Computed values

LaNi₄Si in Cmmm by DFT-r2SCAN -> formation energy per atom -0.50 eV atom⁻¹
ZnC₅PO₃NH₆Cl₂ in P2₁/c by r2SCAN+D4 -> formation energy per atom -0.75 eV atom⁻¹